First-principles data

a-In-Zn-O (cation ratio In:Zn = 1:5), mean spectrum of 8 random O atoms, defect-free, quenched sample 5, 1 eV broadening, energy scale calibrated to ZnO's measured peak by r2SCAN with half a core hole (remark: such values missed their lab check; a learned potential made the glass) => O K-edge XANES onset energy at σ = 0.25 Mb 531.71 eV, intensity-weighted mean energy of the O K-edge absorption (528–548 eV) 538.72 eV, O K-edge XAS peak position (only peak) 537.5 eV
inward hopping of C atoms at the NiSi(010) surface with Ni/Si termination, axes b < a < c, 1.7 C atoms/nm², from its most stable site on the surface to that up to 2.15 Å deep by BEEF-vdW on rescaled rev-vdW-DF2 geometries (remark: not checked against measurements; the saddle leads to a state with a displaced host atom) => overall activation energy (no ZPE) 1.38 eV